Simulation summary

1. palladium silicide [P-62m], free-standing (0001) nanofilm (thickness 1.25 nm), 7 atomic layers thick, each surface Pd/Si-terminated and cut 1.75 Å above the underlying Pd/Si layer, T = 300 K, current in the [11-20] direction: RPBE on rescaled r2SCAN geometries (remark: not checked against measurements) Sharvin conductance per unit width 4.06 G₀/nm, ballistic Landauer conductance per cross-sectional area G/A 0.249 ×10¹⁵ S/m², area-normalized ballistic conductance relative to bulk 0.694, conductivity relative to bulk at the same constant relaxation time 0.804